## Cu (copper) (Fm-3m), Si impurity on the (100) surface, unreconstructed vicinal (9 -1 1) surface, steps along [011], terrace width 11.4 Å, one Si per 7.6 Å of step length, Si substituting for a step-edge Cu atom
PBEsol results
remark: converged only to about 0.04 eV
work-function shift Δφ with respect to the clean surface: 0.08 eV